Be2CdMgS4 (space group Pc)
functional: HSE
computed band-gap energy: 4.2 eV